formula; system; method; remark; result
beryllium–krypton neutral-atom pair in isolation; lowest-lying state found, unrestricted orbitals; scalar-relativistic r2SCAN; -; "Nα − Nβ at R = 1.4 Å 0.00; Nα − Nβ at R = 1.5 Å 0.00; Nα − Nβ at R = 1.6 Å 0.00; Nα − Nβ at R = 1.8 Å 0.00; Nα − Nβ at R = 2 Å 0.00; Nα − Nβ at R = 2.2 Å 0.00"
yttrium–xenon neutral-atom pair in isolation; lowest-lying state found, unrestricted orbitals; scalar-relativistic r2SCAN; -; "Nα − Nβ at R = 0.8 Å 1; Nα − Nβ at R = 0.9 Å 1; Nα − Nβ at R = 1 Å 1; Nα − Nβ at R = 1.1 Å 1; Nα − Nβ at R = 1.2 Å 1; Nα − Nβ at R = 1.3 Å 1"
nickel–krypton neutral-atom pair in isolation; lowest-lying state found, unrestricted orbitals; scalar-relativistic LDA; unlike r2SCAN's; Nα − Nβ at R = 2.2 Å 0.00
magnesium–calcium neutral-atom pair in isolation; lowest-lying state found, unrestricted orbitals; scalar-relativistic CCSD(T); unlike r2SCAN's; Nα − Nβ at R = 2.2 Å 2
tin–tungsten neutral-atom pair in isolation; lowest-lying state found, unrestricted orbitals; scalar-relativistic r2SCAN; -; "Nα − Nβ at R = 1.8 Å 4; Nα − Nβ at R = 2 Å 4"
nitrogen–strontium neutral-atom pair in isolation; lowest-lying state found, unrestricted orbitals; scalar-relativistic r2SCAN; -; "Nα − Nβ at R = 1.6 Å 1; Nα − Nβ at R = 1.8 Å 1; Nα − Nβ at R = 2 Å 1"
an isolated pair of neutral Tc and Hg atoms; lowest electronic state found, spin-unrestricted; scalar-relativistic r2SCAN; spin-contaminated, so the true ground state's may differ; Nα − Nβ at R = 0.45 Å 3
an isolated pair of neutral Al and Cs atoms; lowest electronic state found, spin-unrestricted; scalar-relativistic MP2; unlike r2SCAN's; "Nα − Nβ at R = 0.8 Å 2; Nα − Nβ at R = 1 Å 2"